LDA gives ordered PbS0.5Se0.5 [R-3m] an E_f of -0.56 eV per atom. LDA gives NiRu [P4/mmm] an E_f of 0.16 eV per atom. PBE+D3(BJ) gives ordered InSe0.5S0.5 [P3m1] (P3m1 order with 33% unlike pairs) an E_f of -0.52 eV per atom. PBEsol gives V6AlSiC4 [P-6m2] an E_f of -0.60 eV per atom. MACE-MPA-0+D3(BJ) (machine-learned potential) predicts that K3Ca2SbO6 [Fddd] has an E_f of -2.30 eV per atom. LAK gives ordered WSe0.5Te1.5 [P3m1] (remark: doubtful: it includes the strain energy of another functional's geometry) an E_f of -0.02 eV per atom. LDA gives Pb4S2TeSe [Pm] an E_f of -0.48 eV per atom. When AlP (F-43m) is measured, the formation enthalpy is -166.5 kJ/mol (single crystal, 298 K). r2SCAN gives rocksalt aluminium phosphide [Fm-3m] an E_f of -0.38 eV per atom. As measured, SbF3 (Ama2) has a formation enthalpy of -216.6 kcal/mol (298 K). LDA gives antimony(III) fluoride [Pm-3m] an E_f of -2.24 eV per atom. r2SCAN gives ordered Al0.5In1.5O3 [R-3] an E_f of -2.17 eV per atom. PBEsol predicts that Pb2SnTiO6 [P4mm] has an E_f of -1.95 eV per atom. PBE+U gives Na2VF6 [P42/mnm] an E_f of -3.13 eV per atom.